monoclinic In3Ga3Sb2AsP3 in Cm, no. 8 was studied in HSE06, where its cell volume per atom equals 26.1 Å3/atom.